DFT results

When the reaction O-H* + Ru(acac)2(CO)2 → O-Ru(acac)(CO)2* + Hacac (Ru(acac)2(CO)2 = bis(acetylacetonato)dicarbonylruthenium) at a full inhibitor layer of (dimethylamino)trimethylsilane (bound by SiMe3(NMe2) + H* → SiC3H9* + C2H7N; 0.7 per nm²) on SiOCH, modeled as methylated amorphous SiO2 with 2.8 Si-CH3 and 1.4 OH per nm² (1.45 nm² periodic slab, gas held at 10 Pa) is calculated with transition-state theory on HSE06-D3(BJ)//r²SCAN+rVV10 (remark: not checked against measurements; one patch of a glass that a learned potential made; the slab may have a lower form; with estimated vibrations), the Arrhenius activation energy for desorption of the gaseous product at 250 °C is 1.07 eV and the log10[k_des(product) (s⁻¹)] at 250 °C is 8.6.